[HSE06] orthorhombic Ni₃Sr₄O₁₀ (Cmce): calculated smallest direct band-gap energy Eg,dir = 2.15 eV
[PBEsol] tetragonal Al₂Ag₆Zr (I4/mmm): shear modulus of elasticity = 41 GPa, Young's modulus of elasticity = 110 GPa
[r2SCAN] hexagonal Nb₅Ti₄Na₂N₁₁ (P6̄m2): compression modulus = 225 GPa
[PBEsol] TiTaIr3Pt3 (R-3m): crystallographic density Dx = 19.63 g/cc, formation energy with respect to competing phases = 49 meV atom⁻¹, total density of states (TDOS) at EF = 0.49 per eV per atom
[r2SCAN] tetragonal W₄V(105) surface (I4/mmm): surface energy σ = 3.5 J/m^2
[r2SCAN+U] monoclinic Ca₈Ni₁₅O₄₀P (Pm): compression modulus = 91 GPa
[r2SCAN] orthorhombic CuYBaTe₃ (Cmcm): shear modulus of elasticity = 18 GPa, Young's modulus of elasticity = 48 GPa
[r2SCAN+rVV10] monoclinic Sc₅Te₄Se₄(001) surface (C2/m): surface energy σ = 0.5 J/m^2
[r2SCAN] cubic Ni₈Zr₇Sb₈ (F4̄3m): shear modulus of elasticity = 67 GPa, Young's modulus of elasticity = 171 GPa
[r2SCAN+rVV10] RbZr2OTe2 (P4/mmm): crystallographic density Dx = 5.56 g/cc, formation energy with respect to competing phases = 39 meV atom⁻¹, E_coh = 5.19 eV per atom, total density of states (TDOS) at EF = 0.25 per eV per atom
[derived from HSE06, and from the study of a defect (r2SCAN, against HSE06's band edges)] trigonal ordered Ge₀.₅Si₀.₅O₂ (P3₁21), H interstitial defect (Hᵢ): ΔEf(H⁺) for EF at the donor level of hydrogen = 2.37 eV
[r2SCAN] rhombohedral Sc₃CsTe₄ (R3̄m): crystallographic density Dx = 5.29 g/cc, formation energy with respect to competing phases = 39 meV atom⁻¹, E_coh = 4.10 eV per atom, total density of states (TDOS) at EF = 0.55 per eV per atom
[r2SCAN] Li2HgSiO4 (Pmn21): r2SCAN electronic dielectric constant = 3.60
[the study of adsorption in HSE06+D4 (starting from r2SCAN's structures)] cubic Pd₁₆Se₇(110) surface (I4̄3m): E_ads(C) from HSE06+D4 = 2.99 eV
[the study of a defect (r2SCAN+rVV10, along one configuration coordinate)] In2SeS2 (Cc), As on Se's site: room-temperature spectral width of the acceptor emission = 0.41 eV, Huang-Rhys factor of the defect = 27.5
[HSE06] monoclinic Bi₃LiO₃SIF (P2₁/m): calculated smallest direct band-gap energy Eg,dir = 2.16 eV
[HSE06+D3] rhombohedral Sn₂TeBr₂ (R3̄m): magnetic moment = 0.0 μB per atom
[RPBE] orthorhombic Pd₃As₄P₂(010) surface (Pca2₁): DFT-RPBE adsorption energy E_ads of H = -0.13 eV
[the study of doping limits (r2SCAN, against HSE06's band edges)] orthorhombic potassium metaniobate (Amm2): p-type dopability limit above the valence band edge = 1.17 eV, E_CBM − E_pin for n-type doping = -1.09 eV
[HSE06] 51R-SiC (R3m): calculated electronic band gap = 2.9 eV [observed: SiC (6H, P63mc): band gap = 3.02 eV (298 K)]
[r2SCAN+rVV10] triclinic Sc₃₁As₁₀S₃₀ (P1): compression modulus = 75 GPa
[HSE06, as a correction to r2SCAN+rVV10] rhombohedral InNaS₂(101̄4) surface (R3̄m), against: water: E_vac − E_VBM (HSE06) = 6.03 eV, HSE06 electron affinity = 3.15 eV
[r2SCAN+U] rhombohedral Ni₃₇PbO₃₈ (R3̄): heat of formation = -1.2 eV per atom
[r2SCAN] MnPdHg (I4mm), (110) surface: WF = 4.4 eV